Simulation summary

crystal & case & method & length of the new Si-Si bond in the product (shorter of two) [Å] & length of the new Si-Si bond in the product (longer of two) [Å] \\
\hline
adsorbate-free Si(001)-(2×1) & reaction Si4H10(g) → Si2H5* + Si2H5* (dissociative adsorption; the two halves go to the two atoms of one dimer) at whichever two nearby dimer atoms give the lowest path (bare Si and bare Si), slab model with a 2.36 nm² lateral cell & r2SCAN+rVV10 & 2.34 & 2.36 \\